DFT results

AgInSiTe4 in I-4 was studied in r2SCAN+rVV10, where its compression modulus equals 29 GPa.